First-principles data

With r2SCAN+rVV10, we obtain for a Mo atom (bonded to 6 F, and to O of the surface) of intact adsorbed MoF6 on OH-covered β-Ga2O3(010) (terminal hydroxyl density 5.8 nm⁻², bridging hydroxyl density 5.8 nm⁻²) (surface coverage 0.73 nm⁻²) (remark: at best metastable, as a reacted form is lower; a bond of the surface opens) a shortest Mo–F bond of 1.83 Å, a Mo-F bond length (max) of 2.10 Å, an adsorbate–surface Mo–O bond length of 1.81 Å and a height above the topmost non-hydrogen atom of the adsorbate-free surface of 0.1 Å.